Simulation summary

[TASK on r2SCAN geometries] Cl-substituted cubic SrTiO3 (Pm-3m) ([Cl] = 6.2×10²⁰ cm⁻³, 1.23% of O sites), periodic dopants in the neutral charge state, lattice vectors of the r2SCAN-relaxed undoped host, spin-orbit effects omitted (remark: not checked against measurements; forms that distort the whole host were lower): Fermi-surface band velocity as a fraction of the undoped band's, corrected for folding by the dopant superlattice = 1, spectral weight retained by the unfolded band at E_F = 96 %, Cl-projected weight of the band at E_F = 0.1 %, projection of the pristine host band onto the atom the dopant replaces, at the Fermi surface = 0.0 %
[HSE06 on r2SCAN geometries] cubic BN (F-43m) doped with Ge on 1.56% of the B sites (1.3×10²¹ cm⁻³), periodic dopants in the neutral charge state, lattice vectors of the r2SCAN-relaxed undoped host, spin-orbit effects omitted (remark: not checked against measurements): Fermi-surface band velocity as a fraction of the undoped band's, corrected for folding by the dopant superlattice = 1.01, spectral weight retained by the unfolded band at E_F = 97 %, Ge-projected weight of the band at E_F = 6.4 %, projection of the pristine host band onto the atom the dopant replaces, at the Fermi surface = 0.9 %
[LAK on r2SCAN geometries] AlN (P63mc) with Sn on 1.39% of the Al sites (6.7×10²⁰ cm⁻³), periodic array of neutral dopants, at the undoped r2SCAN lattice, no spin-orbit coupling (remark: not checked against measurements): doped-to-undoped conduction band velocity ratio at the filling level for one electron per dopant, corrected for supercell band folding = 0.83, spectral weight of the unfolded conduction band at the hypothetical E_F for n = N_dopant = 74 %, Sn character of the CB (at E_F for 1 e⁻ per dopant) = 7.1 %, CB weight on replaced host atom (undoped, at E_F for n = N_dopant) = 0.7 %
[LAK on r2SCAN geometries] Si3Ge (P-4m2) with B on 1.04% of the Si sites (3.8×10²⁰ cm⁻³), ordered alloy, periodic array of neutral dopants, site beside 4 Si, at the undoped r2SCAN lattice, site symmetry -42m, no spin-orbit coupling (remark: not checked against measurements; another form is close in energy, and other methods may prefer it): Fermi-surface band velocity as a fraction of the undoped band's, corrected for folding by the dopant superlattice = 0.99, spectral weight retained by the unfolded band at E_F = 99 %, B-projected weight of the band at E_F = 1.1 %, projection of the pristine host band onto the atom the dopant replaces, at the Fermi surface = 0.7 %
[HSE06 on r2SCAN geometries] Fd-3m diamond containing 1.4×10²¹ cm⁻³ of substitutional Sb (0.781% of all C sites), periodic dopants in the neutral charge state, lattice vectors of the r2SCAN-relaxed undoped host, spin-orbit effects omitted (remark: not checked against measurements; the mass is rough, as the band is strongly mixed): Fermi-surface band velocity as a fraction of the undoped band's, corrected for folding by the dopant superlattice = 0.96
[TASK on r2SCAN+rVV10 geometries] γ-polytype InSe (R3m) where Si occupies 3.12% of the In sites, dopant density 5.3 × 10²⁰ cm⁻³, bulk vdW solid, neutral dopant array, site coordinated by 3 Se plus 1 In in the upper half of the layer (z), undoped-host lattice parameters from r2SCAN+rVV10, site point group 3m, SOC off (remark: not checked against measurements; another form is close in energy, and other methods may prefer it): Fermi-surface band velocity as a fraction of the undoped band's, corrected for folding by the dopant superlattice = 0.89, spectral weight retained by the unfolded band at E_F = 85 %, Si-projected weight of the band at E_F = 2.8 %, projection of the pristine host band onto the atom the dopant replaces, at the Fermi surface = 1.3 %
[HSE06 on r2SCAN geometries] MgZnO2 (Pmc21) with Ga on 6.25% of the Zn sites (1.3×10²¹ cm⁻³), ordered alloy, periodic array of neutral dopants, at the undoped r2SCAN lattice, no spin-orbit coupling (remark: not checked against measurements): Fermi-surface band velocity as a fraction of the undoped band's, corrected for folding by the dopant superlattice = 1.03, spectral weight retained by the unfolded band at E_F = 98 %, Ga-projected weight of the band at E_F = 3.7 %, projection of the pristine host band onto the atom the dopant replaces, at the Fermi surface = 1.9 %
[HSE06 on r2SCAN geometries] MgZnO2 (Pmc21) with Ga on 6.25% of the Mg sites (1.3×10²¹ cm⁻³), ordered alloy, periodic array of neutral dopants, at the undoped r2SCAN lattice, no spin-orbit coupling (remark: not checked against measurements): Fermi-surface band velocity as a fraction of the undoped band's, corrected for folding by the dopant superlattice = 1.02, spectral weight retained by the unfolded band at E_F = 95 %, Ga-projected weight of the band at E_F = 4.5 %, projection of the pristine host band onto the atom the dopant replaces, at the Fermi surface = 0.6 %
[LAK on r2SCAN geometries] heavily zinc-doped BAs (F-43m, 2.3×10²¹ dopant atoms/cm³ on 6.25% of the boron sites), periodic dopants in the neutral charge state, lattice vectors of the r2SCAN-relaxed undoped host, spin-orbit effects omitted (remark: not checked against measurements; the mass is rough, as the band is strongly mixed): Fermi-surface band velocity as a fraction of the undoped band's, corrected for folding by the dopant superlattice = 0.96
[LAK on r2SCAN geometries] InN (space group P63mc) with 1.39% Te occupancy of the N sites (4.5×10²⁰ Te atoms per cm³), periodic dopants in the neutral charge state, lattice vectors of the r2SCAN-relaxed undoped host, spin-orbit effects omitted (remark: not checked against measurements): Fermi-surface band velocity as a fraction of the undoped band's, corrected for folding by the dopant superlattice = 1, spectral weight retained by the unfolded band at E_F = 97 %, Te-projected weight of the band at E_F = 0.7 %, projection of the pristine host band onto the atom the dopant replaces, at the Fermi surface = 0.8 %
[HSE06 on r2SCAN geometries] 3C-SiC (F-43m) containing 1.5×10²¹ cm⁻³ of substitutional Mn_Si (3.12% of the Si sublattice), periodic dopants in the neutral charge state, lattice vectors of the r2SCAN-relaxed undoped host, spin-orbit effects omitted (remark: not checked against measurements): doped-to-undoped conduction band velocity ratio at the filling level for one electron per dopant, corrected for supercell band folding = 0.93, spectral weight of the unfolded conduction band at the hypothetical E_F for n = N_dopant = 86 %, Mn character of the CB (at E_F for 1 e⁻ per dopant) = 12 %, CB weight on replaced host atom (undoped, at E_F for n = N_dopant) = 2.2 %
[DFT-r2SCAN] beryllium-doped SiGe (F-43m) with a dopant concentration of 3.7×10²⁰ atoms/cm³ (1.56% of the silicon replaced), chemically ordered alloy, periodic neutral impurities, r2SCAN lattice of the undoped host, spin-orbit coupling neglected (remark: not checked against measurements): Fermi-surface band velocity as a fraction of the undoped band's, corrected for folding by the dopant superlattice = 0.97, spectral weight retained by the unfolded band at E_F = 75 %, Be-projected weight of the band at E_F = 3.5 %, projection of the pristine host band onto the atom the dopant replaces, at the Fermi surface = 0.6 %
[DFT-r2SCAN] silicon-doped AlSb (F-43m) with a dopant concentration of 5.4×10²⁰ atoms/cm³ (3.12% of the antimony replaced), ordered doping with neutral centers, lattice parameters constrained to undoped r2SCAN+rVV10 values, excluding spin-orbit coupling (remark: not checked against measurements): Fermi-surface band velocity as a fraction of the undoped band's, corrected for folding by the dopant superlattice = 0.99, spectral weight retained by the unfolded band at E_F = 99 %, Si-projected weight of the band at E_F = 2.4 %, projection of the pristine host band onto the atom the dopant replaces, at the Fermi surface = 2.7 %
[TASK on r2SCAN geometries] tantalum-doped rutile GeO2 (P42/mnm), 4.17% Ge-site substitution, 1.5×10²¹ cm⁻³, periodic dopants in the neutral charge state, lattice vectors of the r2SCAN-relaxed undoped host, spin-orbit effects omitted (remark: not checked against measurements): doped-to-undoped conduction band velocity ratio at the filling level for one electron per dopant, corrected for supercell band folding = 0.94, spectral weight of the unfolded conduction band at the hypothetical E_F for n = N_dopant = 94 %, Ta character of the CB (at E_F for 1 e⁻ per dopant) = 1.0 %, CB weight on replaced host atom (undoped, at E_F for n = N_dopant) = 2.4 %
[DFT-r2SCAN] copper-doped CdTe (F-43m) with a dopant concentration of 4.5×10²⁰ atoms/cm³ (3.12% of the cadmium replaced), ordered doping with neutral centers, lattice parameters constrained to undoped r2SCAN+rVV10 values, excluding spin-orbit coupling (remark: not checked against measurements; the mass is rough, as the band is strongly mixed): Fermi-surface band velocity as a fraction of the undoped band's, corrected for folding by the dopant superlattice = 0.91